Simulation summary

Task: estimate the DFT-r2SCAN result for rhombohedral Hf3Tl2C2 (space group R-3m, rhombohedral).
Answer: formation energy -0.64 eV/atom

Q: What does DFT-r2SCAN give for cubic Sc6V21C26 (space group Fm-3m, cubic)?
A: The bulk modulus is 271 GPa.